Computed values

## K3ScV2O8 (P-3m1, #164), Ba on the K site (Ba_K) (12-fold site), 11.1% Ba
vdW-DF2 results
remark: doubtful: the moment doesn't fit the electron count, so bands are partly filled on this k-mesh
M_tot per cell: 0.790 μ_B
highest spin magnetic moment among all atomic sites: 0.108 μ_B

## Li2LaYTe4 (P2/m, #10), neutral Li-on-Y antisite (Li_Y), 32-atom cell
MS-B86bl results
remark: doubtful: the moment doesn't fit the electron count, so bands are partly filled on this k-mesh
M_tot per cell: 1.011 μ_B
highest spin magnetic moment among all atomic sites: 0.096 μ_B

## ThPbI6 (P-31c, #163), Te on the I site (Te_I), 1 in 24
r2SCAN+rVV10 results
M_tot per cell: 1 μ_B
highest spin magnetic moment among all atomic sites: 0.570 μ_B

## RbKAuP (Amm2, #38), Si on the P site (Si_P) (4-fold site), 1 in 8
r2SCAN results
M_tot per cell: 1 μ_B
highest spin magnetic moment among all atomic sites: 0.194 μ_B